Simulation summary

Q: What does r²SCAN give for scandium niobium oxide (ScNbO4) in Cmc21 (+0.8% (001) biaxial strain) (remark: without LO-TO splitting)?
A: The highest Γ-point phonon frequency is 948 cm⁻¹.